Simulation summary

surface reaction SiH₃CH₃* → SiH₂CH₃* + H* over CoSi(100) (Co/Si termination) at an iPr-amd coverage of 1.3 per nm², 1.56 nm² cell, iPr-amd: N,N'-diisopropylacetamidinate; harmonic transition-state theory on RPBE//rev-vdW-DF2; base-10 logarithm of the per-site reverse rate constant in s⁻¹ at 300 °C and unit coverages 8.1; log₁₀ of the reaction probability per gas-surface collision at 300 °C, without blocking by the layer -5.2
reaction Ru(acac)2(CO)2* + H* → Ru(acac)(CO)2* + Hacac* on Ru(0001), Hacac: acetylacetone (enol), acac: acetylacetonate; harmonic transition-state theory on RPBE//rev-vdW-DF2 (remark: a ligand is bound by another atom than usual; a lower path, on which other bonds change too, may exist; an H atom lies under the surface at this top, so a lower path may exist; only an estimate, as no saddle converged); base-10 logarithm of the per-site reverse rate constant in s⁻¹ at 300 °C and unit coverages 4.6